With HSE06@PBE, we obtain for AlB5N3P3 in Amm2 a computed energy gap of 1.14 eV.